Q: What does DFT-r2SCAN give for NaHfTaV2Ge2O in P4/nmm?
A: The calculated bandgap energy is 0.00 eV.